DFT results

formula; space group; functional; result
Y3RhPd2In2Sn; Amm2; DFT (r2SCAN); "occupation n_4d per Y atom 2.0; barycentre of the filled part of the Y 4d band referenced to the Fermi energy -2.29 eV; occupation n_4d per Rh atom 8.5; barycentre of the filled part of the Rh 4d band referenced to the Fermi energy -2.25 eV; occupation n_4d per Pd atom 9.3; barycentre of the filled part of the Pd 4d band referenced to the Fermi energy -3.36 eV"
Na2PbNpS4; P2/m; DFT (r2SCAN); "occupation n_3p per S atom 4.7; S 3p-band center vs. VBM (occupied states) -2.29 eV"
RbCuThSe3; Cmcm; r²SCAN+rVV10; "occupation n_4p per Rb atom 6.0; Rb 4p-band center vs. VBM (occupied states) -10.65 eV; occupation n_3d per Cu atom 9.8; Cu 3d-band center vs. VBM (occupied states) -1.55 eV; occupation n_6d per Th atom 2.4; occupation n_5f per Th atom 0.7"
CaPtGaSn; Cmc21; DFT (r2SCAN); "occupation n_5d per Pt atom 9.1; barycentre of the filled part of the Pt 5d band referenced to the Fermi energy -3.72 eV; occupation n_4s per Ga atom 1.3; barycentre of the filled part of the Ga 4s band referenced to the Fermi energy -6.46 eV; occupation n_4p per Ga atom 2.4; barycentre of the filled part of the Ga 4p band referenced to the Fermi energy -3.23 eV"